When a Ga atom (bonded to 4 O at 1.77 to 1.85 Å) in underdense amorphous InGaZnO₄ of density 5.24 g/cm³ (defect-free, quenched sample 5) is calculated with r2SCAN (remark: such values missed their lab check; a learned potential made the glass), the ⁷¹Ga quadrupolar coupling constant C_Q is -14.7 MHz and the electric-field-gradient (EFG) asymmetry η is 0.58.